| Crystal | Space group | Functional | Result |
|---|---|---|---|
| Al2SbAs | P-4m2 | r2SCAN+rVV10 | mean Al on-site force constant 145 N/m; mean Sb on-site force constant 165 N/m; mean As on-site force constant 155 N/m |
| Ca2Pd2Al | C2/c | r²SCAN | mean Ca on-site force constant 62 N/m; mean Pd on-site force constant 86 N/m; mean Al on-site force constant 100 N/m |
| MgV4O10 | P-1 | r2SCAN+U | mean Mg on-site force constant 162 N/m; mean V on-site force constant 569 N/m; mean O on-site force constant 245 N/m |
| antifluorite Na2Te | - | r2SCAN+rVV10 | mean Na on-site force constant 31 N/m; mean Te on-site force constant 57 N/m |